| Formula | Space group | System | Functional | Remark | Result |
|---|---|---|---|---|---|
| Co4Ir5 | No. 139 | (110) facet, 11.0 Å film | SOGGA | not the ground state; doubtful | work function φ 5.09 eV |
| ZnCaSrAs2 | No. 36 | (110) facet, 8.2 Å film | r²SCAN+D4 | - | surface energy γ 1.06 J m-2 |